DFT results

## Mn3 P1 [Cmcm, no. 63], -1.6% uniaxial strain along [010]
GGA-PBEsol results
maximum distance from Mn to its first-shell neighbors: 2.674 Å
average lateral strain: 0.543 %

## Mn1 Si1 Sn5 V2 [C2, no. 5], +2.4% biaxial strain in the (001) plane
r²SCAN results
maximum distance from Mn to its first-shell neighbors: 3.207 Å
strain perpendicular to the (001) plane: -2.428 %

## MnFe5PtCo [Amm2], at 5 GPa
GGA-PBEsol results
maximum distance from Mn to its first-shell neighbors: 2.993 Å
volume strain εV: -2.425 %

## Fe1 Mn5 [Cm, no. 8], -1.6% biaxial strain in the (100) plane
r²SCAN results
maximum distance from Mn to its first-shell neighbors: 2.480 Å
strain perpendicular to the (100) plane: 1.375 %

## CuMnO2 [P-1]
HSE results
maximum distance from Mn to its first-shell neighbors: 1.926 Å

## Co3 Mn3 Ni2 [Immm, no. 71]
GGA-PBEsol results
maximum distance from Mn to its first-shell neighbors: 2.922 Å

## Co3 Mn1 Ni3 Pt1 [Amm2, no. 38], +1% biaxial strain in the (010) plane
GGA-PBEsol results
maximum distance from Mn to its first-shell neighbors: 2.621 Å
strain perpendicular to the (010) plane: -1.274 %

## Mn1 Ni2 [C2/m, no. 12], +2.25% uniaxial strain along [010]
r²SCAN results
maximum distance from Mn to its first-shell neighbors: 2.585 Å

## Mn3 Ni4 Pt4 [Immm, no. 71], -0.75% biaxial strain in the (001) plane
GGA-PBEsol results
remark: not the ground state
maximum distance from Mn to its first-shell neighbors: 2.809 Å
strain perpendicular to the (001) plane: 0.668 %

## C12H14MnN4O14 [P-1, no. 2], at 0.5 GPa
r2SCAN+rVV10 results
maximum distance from Mn to its first-shell neighbors: 2.183 Å
volume strain εV: -2.326 %

## Ag1 Mn1 S4 Ti1 [Imma, no. 74], -3% biaxial strain in the (001) plane
r²SCAN results
maximum distance from Mn to its first-shell neighbors: 2.695 Å
strain perpendicular to the (001) plane: 4.503 %

## Co4 Ga3 Mn1 [Pmmm, no. 47], +1.6% biaxial strain in the (100) plane
GGA-PBEsol results
maximum distance from Mn to its first-shell neighbors: 2.839 Å
strain perpendicular to the (100) plane: -2.090 %

## Mn1 Ni1 Zr8 [C2/m, no. 12], -1.5% uniaxial strain along [010]
r²SCAN results
maximum distance from Mn to its first-shell neighbors: 2.822 Å
average lateral strain: 0.464 %

## manganese aluminum boride MAB phase, -2% uniaxial strain along [001]
GGA-PBEsol results
maximum distance from Mn to its first-shell neighbors: 2.149 Å
average lateral strain: 0.338 %

## MnFe4Pt3 [Pm], +2% biaxial strain in the (001) plane
GGA-PBEsol results
maximum distance from Mn to its first-shell neighbors: 2.719 Å
strain perpendicular to the (001) plane: -1.245 %

## Ir1 Mn1 O4 [P2/m, no. 10], +2% biaxial strain in the (100) plane
r2SCAN+rVV10 results
remark: doubtful
maximum distance from Mn to its first-shell neighbors: 1.960 Å
strain perpendicular to the (100) plane: -2.545 %